DFT results

Ir5Ru4 [I4/mmm, no. 139], (100) facet, 8.1 Å film | DFT-r2SCAN | surface energy σ 3.2 J/m²
Br12GeHf2Sn [C2/m, no. 12] | sX-LDA (remark: doubtful: it includes the strain energy of another functional's geometry) | formation energy referenced to the C2/m phases of SnHfBr6 and GeHfBr6 1.077 meV atom⁻¹
Mg2P4SiSn [I-4, no. 82], (100) facet, 8.7 Å film | N12-SX | calculated minimum vertical band gap 1.668 eV
orthorhombic CaGe2O5, C dopant on an O site (site 3 of 4), 1 in 20 | DFT-r2SCAN | substitution energy E_sub 7.1 eV
B1 scandium monosulfide, Mn dopant on a Sc site, 1 in 16 | DFT-r2SCAN | lattice constant a 5.209 Å | mean dopant–neighbour distance over the 6 closest atoms 2.572 Å | relative change in mean atomic volume -0.039 %
Co4Ir5 [I4/mmm, no. 139], (110) facet, 11.0 Å film | SOGGA (remark: not the ground state) | magnetic moment per atom 0.8 μ_B/atom
P3Sr [C2/m, no. 12], Te dopant on a P site (site 4 of 4), 1 in 24 | DFT-r2SCAN | lattice constant a 11.60 Å | b lattice parameter 7.534 Å | c-axis lattice parameter 8.616 Å | mean dopant–neighbour distance over the 2 closest atoms 2.662 Å | relative change in mean atomic volume 1.726 %
Hf2NiPdSi2 [R3m, no. 160] | MACE-MPA-0 (machine-learned potential) | G_VRH 55.77 GPa | Hill-averaged Young's modulus 149.2 GPa | elastic tensor component C11 226.0 GPa | elastic tensor component C12 116.3 GPa | elastic tensor component C13 114.7 GPa | elastic tensor component C33 238.2 GPa
ZnMoO4, B substituting for Zn in a sheet, 1 in 6 | DFT-r2SCAN | substitution energy E_sub 0.0 eV
Ni3Ru4, slab cut parallel to the (100) plane, about 8 Å thick ({221} on the underlying cubic axes), with Fe for the outermost Ru | HISS | magnetic moment per atom 1.5 μ_B/atom
ordered Ga0.8Al0.2Sb [I-4, no. 82], (100) facet, 4.8 Å film | DFT-r2SCAN | CBM depth below vacuum 4.3 eV
Ga2In4P5Sb [C2, no. 5] | DFT-r2SCAN | hole effective mass (harmonic mean over directions) 0.154 mₑ | formation energy referenced to the P-4m2 phases of In2GaP3 and In2GaSb3 31.82 meV atom⁻¹
In2NP [P3m1, no. 156], Sn dopant on a P site (site 3 of 4), 25% Sn | DFT-PBEsol | calculated energy separation between the highest filled and lowest empty states 0.000 eV
Ag3Al6Zn [P-3m1, no. 164], (10-10) facet, 10.2 Å film | vdW-DF2 | work function φ 4.1 eV
Ge3Lu3Ru2 [Cmcm, no. 63], (010) facet, 10.5 Å film | DFT-PBEsol | surface energy σ 1.2 J/m²
In7Rh5 [I4mm, no. 107] | DFT-r2SCAN | density of states within about 0.4 eV of the Fermi energy 0.556 states/eV per atom